{"formula": "HgGa₂I₂", "sg": "R3̄m", "xc": "hybrid DFT (HSE06)", "calculated bandgap in the monolayer limit [eV]": 1.05}
{"formula": "Ce₂NiB₁₀(201) slab", "sg": "Pbam", "case": "top layer 2 B, then B", "xc": "DFT (r2SCAN)", "mean tensile surface stress (τ_11 + τ_22)/2 [N/m]": 1.4}
{"formula": "Zr₄CN(101) slab", "sg": "I4₁md", "case": "top layer N, then Zr and Zr₂N and, on the other side, top layer Zr, then Zr₂C, Zr and C", "xc": "DFT (r2SCAN)", "mean specific surface energy [J/m²]": 2.05, "mean direction-averaged surface stress (tensile positive) [N/m]": 1.0}
{"formula": "CaZrCl₆", "sg": "C2/m", "xc": "r2SCAN+rVV10", "calculated bandgap in the monolayer limit [eV]": 3.81}
{"formula": "2H-silver cobalt oxide", "case": "O-site N", "xc": "hybrid DFT (HSE06)", "charge-state transition level (0/−1) referenced to the VBM [eV]": 1.06, "charge-state transition level (0/−1) under the CBM [eV]": 1.70}
{"formula": "Ga₄SiO₈", "sg": "C2/m", "case": "Ga-site Mg, Wyckoff site 4i, x = 0.24, y = 0, z = 0.64", "xc": "r2SCAN with HSE06 band edges", "remark": "further charges may be stable", "ZPL (e⁻ capture at q = 0) [eV]": 3.29, "lattice relaxation energy for electron capture by the 0 charge state [eV]": 1.18, "average phonon energy for electron capture in charge state 0 [meV]": 71, "lower limit on the Huang–Rhys factor for electron capture by a center of charge 0": 16.6, "classical barrier height E_b for radiationless electron capture at defect charge 0 [eV]": 0.95, "E_em (radiative e⁻ capture, initial charge 0) [eV]": 2.11}
{"formula": "Sr₂CoZnN(110) slab", "sg": "P4/mmm", "case": "top layer a half-occupied layer of Sr, then CoZnN", "xc": "DFT (r2SCAN)", "work function [eV]": 2.50}
{"formula": "SrLaAgSe₂S", "sg": "Cmcm", "case": "S-site N, defect formation energy minimized over growth conditions", "xc": "r2SCAN+rVV10 with HSE06 band edges", "remark": "further charges may be stable", "formation energy (charge 0, Fermi level at VBM) [eV]": 4.37, "formation energy (charge -1, Fermi level at VBM) [eV]": 4.73}
{"formula": "Hg2CdS3", "sg": "Cc", "case": "neutral Hg vacancy, site 4a at 0.0 0.08 -0.0, Hg-rich", "xc": "r2SCAN+rVV10", "ΔM_tot [Bohr magnetons]": 0.0}
{"formula": "Fe2P-type Pt2Ge", "sg": "P-62m", "case": "(11-21) surface, ending in Ge over Pt", "xc": "DFT (r2SCAN)", "work function [eV]": 5.14}
{"formula": "La₃AlO₆", "sg": "Cmc2₁", "xc": "DFT (r2SCAN)", "formation energy per atom [eV atom⁻¹]": -3.63}
{"formula": "K₃ErSi₃O₈(OH)₂", "sg": "Pnma", "case": "Er-site Mg", "xc": "r2SCAN with HSE06 band edges", "remark": "further charges may be stable; 4f levels left out", "charge-state transition level (0/−1) referenced to the VBM [eV]": 2.19, "charge-state transition level (0/−1) under the CBM [eV]": 4.35}